{"formula": "HfSn3O8", "sg": "Pmn2_1", "xc": "DFT-r2SCAN", "ΔE_f [eV atom⁻¹]": -2.34}
{"formula": "GdSc22CrTe12S24", "sg": "Pmm2", "xc": "r2SCAN+rVV10", "ΔE_f [eV atom⁻¹]": -1.88}
{"formula": "LaPtGa2", "sg": "Cmcm", "xc": "DFT-r2SCAN", "ΔE_f [eV atom⁻¹]": -0.96}
{"formula": "CdZn2Sn3O9", "sg": "P3c1", "xc": "DFT-r2SCAN", "ΔE_f [eV atom⁻¹]": -1.69}